Compound; Space group; Functional; Magnetic moment [μB/atom]
PbBaRa; No. 62; DFT-HSE06; 0.00